Computed values

[r2SCAN with HSE06's shift] amorphous La50Ta19Hf17Bi14 oxide (remark: a learned potential made the glass): calculated Tauc band gap = 4.13 eV, RI at 633 nm = 2.132
[r2SCAN with HSE06's shift] amorphous tantalum titanium bismuth oxide (Ta0.5Ti0.37Bi0.13O2.185) (remark: a learned potential made the glass): calculated Tauc band gap = 4.18 eV, RI at 633 nm = 2.236